Calculated properties

Calculations on V3W4Mo4 in C2/m with r2SCAN meta-GGA yield a spectral reflectance R(λ) at 450 nm of 56 %, a spectral reflectance R(λ) at 550 nm of 56 %, a spectral reflectance R(λ) at 633 nm of 58 % and a spectral reflectance R(λ) at 650 nm of 59 %.
Calculations on ordered CaGe0.5Si0.5 in Amm2 with r2SCAN meta-GGA yield a spectral reflectance R(λ) at 450 nm of 43 %, a spectral reflectance R(λ) at 550 nm of 41 %, a spectral reflectance R(λ) at 633 nm of 34 % and a spectral reflectance R(λ) at 650 nm of 33 %.
Calculations on PtAu2Sb6 in P-31m with r2SCAN+rVV10 yield a spectral reflectance R(λ) at 450 nm of 65 %, a spectral reflectance R(λ) at 550 nm of 70 %, a spectral reflectance R(λ) at 633 nm of 66 % and a spectral reflectance R(λ) at 650 nm of 66 %.
Calculations on RuZn2Al in Immm with r2SCAN meta-GGA yield a spectral reflectance R(λ) at 450 nm of 41 %, a spectral reflectance R(λ) at 550 nm of 47 %, a spectral reflectance R(λ) at 633 nm of 49 % and a spectral reflectance R(λ) at 650 nm of 49 %.
With r2SCAN meta-GGA, we obtain for Y2Pd3AlSi4 in P-4m2 a spectral reflectance R(λ) at 450 nm of 46 %, a spectral reflectance R(λ) at 550 nm of 49 %, a spectral reflectance R(λ) at 633 nm of 47 % and a spectral reflectance R(λ) at 650 nm of 47 %.
With r2SCAN meta-GGA, we obtain for PdAu2Ga8 in C2/m a spectral reflectance R(λ) at 450 nm of 72 %, a spectral reflectance R(λ) at 550 nm of 74 %, a spectral reflectance R(λ) at 633 nm of 78 % and a spectral reflectance R(λ) at 650 nm of 78 %.
Calculations on TmCu2Si2 in I4/mmm with r2SCAN meta-GGA yield a spectral reflectance R(λ) at 450 nm of 47 %, a spectral reflectance R(λ) at 550 nm of 47 %, a spectral reflectance R(λ) at 633 nm of 53 % and a spectral reflectance R(λ) at 650 nm of 53 %.
Calculations on CaCuGa2Al in I-4m2 with r2SCAN meta-GGA yield a spectral reflectance R(λ) at 450 nm of 54 %, a spectral reflectance R(λ) at 550 nm of 51 %, a spectral reflectance R(λ) at 633 nm of 50 % and a spectral reflectance R(λ) at 650 nm of 49 %.
Calculations on Y4AsS2 in C2/m with r2SCAN meta-GGA yield a spectral reflectance R(λ) at 450 nm of 31 %, a spectral reflectance R(λ) at 550 nm of 34 %, a spectral reflectance R(λ) at 633 nm of 41 % and a spectral reflectance R(λ) at 650 nm of 40 %.
Calculations on Zr3NiRh2Al3 in P-62m with r2SCAN meta-GGA yield a spectral reflectance R(λ) at 450 nm of 55 %, a spectral reflectance R(λ) at 550 nm of 61 %, a spectral reflectance R(λ) at 633 nm of 56 % and a spectral reflectance R(λ) at 650 nm of 56 %.
With r2SCAN meta-GGA, we obtain for Mg2NiZn in Imm2 a spectral reflectance R(λ) at 450 nm of 66 %, a spectral reflectance R(λ) at 550 nm of 62 %, a spectral reflectance R(λ) at 633 nm of 53 % and a spectral reflectance R(λ) at 650 nm of 52 %.
With r2SCAN meta-GGA, we obtain for V2CrCo in P4/mmm a spectral reflectance R(λ) at 450 nm of 59 %, a spectral reflectance R(λ) at 550 nm of 59 %, a spectral reflectance R(λ) at 633 nm of 54 % and a spectral reflectance R(λ) at 650 nm of 53 %.